First-principles data

| compound | space group | system | functional | remark | ballistic-limit G/W [G₀/nm] | area-normalized ballistic conductance [×10¹⁵ S/m²] | (G$_{bal}$/A)/(G$_{bal}$/A)_bulk | CRTA conductivity divided by the bulk value at identical τ |
|---|---|---|---|---|---|---|---|---|
| TaC | Fm-3m | free-standing 1.93 nm thick (111) film, 15 atomic layers, both faces Ta-terminated, 300 K, current along [1-21] | DFT-r2SCAN | not checked against measurements | 12.6 | 0.505 | 0.456 | 0.251 |
| tantalum heminitride | P$\bar{3}$m1 | free-standing 0.7 nm thick (01-11) film, 9 atomic layers, both faces Ta-terminated and cut 0.18 Å above the next N layer, 300 K, current along [11-2-3] | PBEsol on rescaled r²SCAN geometries | not checked against measurements | 4.14 | 0.459 | 0.538 | 0.340 |